{"formula": "CoCu2Sn2", "sg": "P3m1, trigonal", "case": "under 16 GPa", "xc": "DFT-LDA", "volume [Å³/atom]": 14}
{"formula": "MgPt2", "sg": "P-62m", "xc": "PET-OMAD-S (machine-learned potential)", "volume [Å³/atom]": 15}